| Crystal | Symmetry | Case | Theory | Remark | Substitution energy [eV] |
|---|---|---|---|---|---|
| ordered Zr0.25Ti0.75N | Pmmm, no. 47 | Bi_Ti (site 1 of 2), 1 of 12 replaced | MACE-MPA-0 (machine-learned potential) | - | 7.84 |
| S7Y5 | C2/m, no. 12 | Se_S (site 2 of 4), 1 of 21 replaced | r²SCAN+rVV10 | - | 0.65 |
| FeAuZn | P4/nmm | Ni substituting for Fe, 1 in 8 | SevenNet-l3i5 (machine-learned potential) | doubtful: it relaxed to a cell whose proportions differ from the given one's by over 8% | -0.14 |
| gold | - | In_Au, 1 of 27 replaced | r²SCAN+SOC | doubtful: it includes the strain energy of another functional's geometry | -0.81 |
| Be2CuGaS4 | I-42m, no. 121 | Sn_Ga, 1 of 4 replaced | HSE06 hybrid DFT | doubtful: it includes the strain energy of another functional's geometry | 2.78 |
| gamma-vanadium dihydride | - | Sn_V, 1 of 16 replaced | AM05 | doubtful: it includes the strain energy of another functional's geometry | 6.10 |
| Ca2ZnNAs | P4/mmm | Sn substituting for As, 1 in 6 | PET-OMat-S (machine-learned potential) | - | 1.29 |
| Ba2BiNbO6 | C2/m, no. 12 | Sb_Bi, 1 of 4 replaced | HSE06 hybrid DFT | doubtful: it includes the strain energy of another functional's geometry | -0.41 |